formula, theory, remark, Nb_Si defect formation energy with chemical potentials from solid Nb and solid Si [eV], segregation energy relative to the equivalent site 4.6 Å below the surface (negative if this site is favored) [eV]
one Nb atom replacing one Si atom 1.4 Å under the Si-terminated (111) face of NiSi₂, BEEF-vdW on rescaled rev-vdW-DF2 geometries, the same calculation in rev-vdW-DF2 missed its lab check on pure metals, 0.96, 0.30